## Au4CuRb (P-6m2, #187)
r2SCAN meta-GGA results
density: 12.27 g/cm3
energy above the lowest-energy combination of other phases: 51 meV/atom
E_coh per atom: 3.21 eV per atom
DOS at the Fermi level: 0.24 per eV per atom